{"formula": "initially bare Al(100), then modified (added Cl: 3.1 per nm²)", "case": "recoil ejection of AlCl from the surface, kick along the outward normal to the group fragment of 1 Al and 1 Cl as a whole with ligands that it shared with its neighbours, which has 6 Al-Al and 1 Cl-Al bonds to the surface and whose Al lies 3.98 Å below the highest atom, 1.27 nm² cell at 0 K, one trajectory after a recoil of 4.351 eV", "xc": "r2SCAN molecular dynamics", "magnetic moment within the fragment of 1 Al and 1 Cl's atomic spheres (at 159.24 fs) [μB]": 0.00, "magnetic moment within the fragment of 1 Al and 1 Cl's atomic spheres (at 202.1 fs) [μB]": 0.00, "magnetic moment within the fragment of 1 Al and 1 Cl's atomic spheres (at 252.74 fs) [μB]": 0.00, "magnetic moment within the fragment of 1 Al and 1 Cl's atomic spheres (at 307.28 fs) [μB]": 0.00, "magnetic moment within the fragment of 1 Al and 1 Cl's atomic spheres (at 357.93 fs) [μB]": 0.00}